Computed values

ferroelectric orthorhombic hafnium oxide, La_{Hf}–La_{Hf} pair, charge -1, spin 1/2, about C1 symmetry, nucleus: O with 3 Hf at 2.07 to 2.14 Å, 2.68 Å from the atom with the most spin by PBEsol on HSE06 geometries (remark: this charge is never the stable one; the defect's images may have set the spin's place; the electron may be partly the host's own) → isotropic ¹⁷O hyperfine coupling a -4.38 MHz, axial ¹⁷O hyperfine coupling b (A∥ = a + 2b) -9.68 MHz, quadrupole coupling eQVzz/h of ¹⁷O 0.80 MHz, net spin on the atom (in its Voronoi cell) 0.061 electrons